First-principles data

| Crystal | Case | Method | Shortest bond length Ga-N [Å] | Longest bond length Ga-N [Å] |
|---|---|---|---|---|
| GaN(10-10), with one NH2 on each top Ga and one H on each top N | surface Ga atom (bonded to 4 N; 2.7 Å below the surface's top heavy atom; one of 6 alike) | r2SCAN+rVV10 | 1.93 | 1.94 |